Crystal & System & Functional & Remark & Spin-up minus spin-down s-electron count in the atomic PAW sphere [electrons] & p-orbital spin population in the atom's PAW sphere [electrons] & l = 2 spin population in the atom's PAW augmentation sphere [electrons] \\
\hline
am-InGaZnO$_4$ & Zn atom (neighbours O at 1.94, 1.94, 2.12, 2.16 and 2.49 Å; nearest metal Zn at 2.89 Å; 4.74 Å from the defect) at an O vacancy (charge +1; the missing O was bonded to 1 In, 1 Ga and 2 Zn; nearest metals Ga at 1.9 Å, Zn at 2.2 Å, Zn at 2.3 Å, In at 2.5 Å and Zn at 3.3 Å) & DFT (r2SCAN) & a learned potential made the glass; it may ionize in a larger cell; this form is never the stable one in HSE06 & 0.006 & 0.003 & 0.001 \\